| formula | symmetry | system | functional | remark | result |
|---|---|---|---|---|---|
| silicon-I | - | Ptᵢ defect | DD-RSH-CAM | this charge state isn't settled | Pt–Si nearest-neighbour bond length for charge +2 2.37 Å; Pt–Si nearest-neighbour bond length for charge +1 2.39 Å |
| zinc-blende Ge₀.₅Si₀.₅ | F-43m, no. 216 | Ptᵢ defect | DD-RSH-CAM | this charge state isn't settled | Pt–Si nearest-neighbour bond length for charge +2 2.37 Å; Pt–Si nearest-neighbour bond length for charge 0 2.38 Å |